1. IrTaO₅ (P1̄, #2): r²SCAN+rVV10 atomic volume 11.4 Å³ per atom
2. Zn3Sn3P4 (R3m): r²SCAN+rVV10 E_form -0.10 eV per atom